{"compound": "In7P5As2", "space_group": "I-4m2", "system": "+3% isotropic strain within the (100) plane", "method": "PBEsol", "strain energy per atom [meV atom⁻¹]": 17.32, "average of the two in-plane principal stresses (tension taken as positive) [GPa]": 3.445}
{"compound": "ZnTa2O6 (zinc tantalum oxide)", "space_group": "C2", "system": "+2.4% biaxial strain parallel to (001), zero out-of-plane strain", "method": "PET-MAD-S 1.6 (machine-learned potential)", "strain energy per atom [meV atom⁻¹]": 13.12, "average of the two in-plane principal stresses (tension taken as positive) [GPa]": 6.850}